4H-silicon carbide, point defect O_i, 4H polytype, charge -1, spin 1/2, about Cs symmetry, nucleus: C with 4 Si at 1.82 to 1.88 Å, 1.88 Å from the atom with the most spin / HSE06 (remark: this charge is never the stable one; probably depends on the cell's size; rough, as it's sensitive to the k-mesh) / ¹³C hyperfine tensor eigenvalue with the smallest absolute value 25.2 MHz / ¹³C hyperfine tensor eigenvalue with the second-largest absolute value 25.4 MHz / largest-magnitude principal value of the ¹³C hyperfine tensor 30.9 MHz / core contribution to A_iso(¹³C) -0.68 MHz